DFT results

Formula; Case; Theory; Remark; Result
free-standing (100) slab of monoclinic (P21/c) Hf0.5Zr0.5O2 with 6 cation layers; Hf and Zr in alternate planes, with 2 HF taken up on each face per 27 Å² cell; one-shot HSE06 on r2SCAN+rVV10 orbitals and geometries; not checked against measurements; "surface formation energy (mean of both faces, relative to the crystal and free HF at 0 K) -0.7 J/m^2; formation energy relative to monoclinic P21/c bulk and gas-phase HF at 0 K -205.3 meV per cation; adsorption energy per HF relative to the bare film (negative if favorable) -2.087 eV"
free-standing (100) slab of monoclinic (P21/c) HfO2 with 12 cation layers; bare; r2SCAN on r2SCAN+rVV10 geometries; not checked against measurements; "surface formation energy (mean of both faces) 2.0 J/m^2; E_rel (reference: bulk monoclinic P21/c) 277.8 meV per cation; absolute electrostatic potential energy difference between the vacuum regions on either side of the slab 0.00 eV"
free-standing (001) slab of monoclinic (P21/c) ZrO2 with 6 cation layers; with 2 HF taken up on each face per 27 Å² cell; LDA on r2SCAN+rVV10 geometries; not checked against measurements; "surface formation energy (mean of both faces, relative to the crystal and free HF at 0 K) -0.9 J/m^2; formation energy relative to monoclinic P21/c bulk and gas-phase HF at 0 K -245.1 meV per cation; adsorption energy per HF relative to the bare film (negative if favorable) -2.276 eV"